Formula & Space group & System & Theory & E_surf [J m⁻²] \\
\hline
As1 Ga2 In2 P3(11-20) surface & #160 & 4.1 Å thick & PET-OMAD-S (machine-learned potential) & 0.55 \\